Calculations on GaN/In0.375Al0.5625Ga0.0625N on GaN(10−10) with HSE06 + spin-orbit coupling yield a computed E_g(GaN) of 3.22 eV.